compound, symmetry, method, theoretical minimum direct band gap [eV]
monoclinic H2NNa, "Cm, no. 8", LDA, 1.940